At the rev-vdW-DF2//r2SCAN+rVV10 level, the etch step (*O)3SiF + Cl2(g) → (*O)2SiClF + *OCl (Cl2 breaking the Si-O back bond) on OH-functionalized amorphous SiO₂ at 4.1 OH/nm² (at the Si that starts bonded to F at 1.59, O at 1.60, O at 1.63 and O at 1.63 Å, whose 1.63 Å bond breaks, 1.45 nm² cell) (remark: r2SCAN+rVV10 missed its lab check on barriers; a lower path may exist; a spin crossing wasn't calculated; its electronic state is in doubt; one patch of a glass that a learned potential made; one site of one small amorphous model; the reference surface relaxed to a lower form; the surface is metastable, as it has a lower form) shows an activation energy from the adsorbed state of 2.99 eV, a TS energy relative to isolated reactants of 2.56 eV, an Ea (reverse) of 2.12 eV and an overall activation barrier ΔE‡ (largest uphill difference between any state and a subsequent one) of 2.99 eV.